Simulation summary

At the r²SCAN+rVV10 with HSE06 band edges level, BeSe(110) with a K2O(110) overlayer shows a valence band step from BeSe to K2O of 0.695 eV and a conduction band step from BeSe to K2O of 0.574 eV.